Calculated properties

Formula	Space group	Functional	Remark	net magnetic moment μ [μ_B/atom]
UFe₄Si₄	No. 87	MS0	not the ground state	0.2